compound	symmetry	case	method	remark	result
monoclinic ZrO2	-	Co_Zr, charge 0, spin 5/2, about C1 symmetry, nucleus: Zr with 7 O at 2.05 to 2.26 Å, 3.8 Å from the atom with the most spin	HSE06	-	net spin on the atom (in its Voronoi cell) 0.010 electrons; net s spin on the atom (in its PAW sphere) 0.003 electrons; net p spin on the atom (in its PAW sphere) 0.002 electrons; net d spin on the atom (in its PAW sphere) 0.005 electrons; net f spin on the atom (in its PAW sphere) 0.001 electrons
bare MgO(100) slab	-	recoil ejection of Mg from the surface, kick 25° from the outward normal at a random open azimuth to the Mg atom, which has 5 Mg-O bonds to the surface and lies 0.04 Å below the highest atom, 1.41 nm² cell at 0 K	r²SCAN	not checked against measurements	frozen-atom removal energy (to take neutral Mg far away with every atom frozen) 11.17 eV
bulk GaF3 crystal	R-3c	etch reaction GaF3(s) + 3 iPrOH(g) → Ga(OiPr)3(g) + 3 HF(g)	RPBE//r2SCAN+rVV10	only r2SCAN+rVV10 has a lab check's verdict	overall reaction energy per atom removed 2.14 eV
Ge(110) with a single hydrogen atom chemisorbed on each first-layer germanium atom	-	etch step (*Ge)(*GeH)GeCl2 + HCl(g) → (*Ge)GeCl3 + *GeH2 (HCl breaking the Ge-Ge chain bond; once the site has reacted with 1 HCl), 1.36 nm² cell	HSE06-D3(BJ)//r2SCAN+rVV10	r2SCAN+rVV10 missed its lab check on barriers; a higher saddle may lie on the way; other bonds change too; the saddle covers only a later part of the step; the saddle covers only part of the step	reverse barrier 1.23 eV
dissociation of adsorbed SiH4 into SiH3* and H* on Si-terminated TaSi2(10-12) bearing 7.9 CH3 per nm²	-	1.53 nm² cell	rev-vdW-DF2	this method missed its lab check on clean surfaces' barriers; the surface itself rearranges; the layer rearranges into a higher form than its reference, and a lower one may exist; it may split as it lands; the layer has a lower arrangement that the search missed	activation barrier from the adsorbed reactant 0.20 eV
a rearranged form of α-cristobalite SiO2(101) with NH2, after adsorbing 3.7 HF per nm²	-	1.63 nm² cell	r2SCAN+rVV10	the surface is metastable, as it has a lower form	mean Bader charge before the modification (surface N bonded to 1 H of the added atoms) -1.61 e; mean Bader charge after the modification (surface N bonded to 1 H of the added atoms) -1.11 e
reaction Hf(NH3)Cp2Cl2* → Hf(NH2)Cp2Cl2* + H* on Hf/N-terminated HfN(100)	-	-	optB88-vdW//rev-vdW-DF2	the same calculation in rev-vdW-DF2 missed its lab check; the barrier may be far too high, as the path may not begin at the reactant's lowest pose; only an estimate, as no saddle converged	activation barrier from the adsorbed reactant 0.56 eV
amorphous In-Ga-Zn oxide (In:Ga:Zn = 2:3:1)	-	O atom (of a hydroxyl; neighbours Zn at 2.08 Å (which has 5 O), In at 2.23 Å (6 O), In at 2.28 Å (7 O); H at 0.973 Å; 0.97 Å from the defect) at interstitial H (charge +1; as a hydroxyl; nearest metals Zn at 2.5 Å, In at 2.7 Å, Zn at 2.7 Å, In at 2.8 Å and Ga at 3.1 Å)	r2SCAN with half a core hole	such values missed their lab check; a learned potential made the glass; includes a lasting rearrangement of the glass	shift of the onset of the O K-edge absorption (relative to the same atom without the defect) 1.83 eV; shift of the centroid of the O K-edge absorption (relative to the same atom without the defect) 1.27 eV
wurtzite AlN	P63mc	Y on Al's site next to a vacancy of N, charge -1, spin 1, about Cs symmetry, nucleus: N with 4 Al at 1.88 to 1.91 Å, 4.2 Å from the atom with the most spin, mean of 2 alike	r2SCAN on HSE06 geometries	the ground state is unsure; in a test radical the isotropic part was over 25% off the all-electron value	isotropic ¹⁴N hyperfine coupling a 6.92 MHz; axial ¹⁴N hyperfine coupling b (A∥ = a + 2b) 0.82 MHz
wurtzite ZnO	P63mc	Mo on Zn's site, net spin 1 μB at charge +3 and 2 μB at charge +2	HISS	such values missed their lab check	vertical emission energy if radiative (electron capture at charge +3) 0.96 eV; vertical photoionization energy (electron release from charge +2) 3.24 eV; vertical emission energy if radiative (hole capture at charge +2) 0.22 eV; vertical photoionization energy (hole release from charge +3) 2.51 eV
hexagonal Ti5Si3 (titanium silicide)	P63/mcm	Cr_Ti, the lowest of the inequivalent sites	PBEsol on r2SCAN geometries	not checked against measurements	solution energy (against bulk Cr and bulk Ti) 0.44 eV
reaction NiCp(NO)* → Ni(cyclo[CCHCHCHCH])(NO)* + H* on Ni/Si-terminated NiSi(111) precovered with 4.3 I per nm²	-	1.16 nm² cell	harmonic transition-state theory on RPBE//rev-vdW-DF2	the barrier may be too high, as the path starts above the reactants' lowest state; the layer rearranges into a higher form than its reference, and a lower one may exist; may be too fast, as any rise to the separated fragments isn't counted	log10 of the reaction probability per collision from the gas (300 °C, if the layer doesn't block it) -24.3